Calculated properties

According to DFT-HSE06, hydrogen in an interstitial position adjacent to a nitrogen monovacancy in h-BN (at the measured lattice, charge -1, spin 1/2, about Cs symmetry, nucleus: B with 2 N at 1.48 to 1.58 Å and 1 B at 1.86 Å, with the most spin, mean of 2 alike) has a ¹¹B quadrupolar coupling constant CQ of 2.00 MHz, an asymmetry of the EFG tensor of 0.59, a net unpaired spin inside the atomic Voronoi polyhedron of 0.310 electrons, a PAW-sphere s spin population of the atom of 0.010 electrons and a PAW-sphere p spin population of the atom of 0.144 electrons.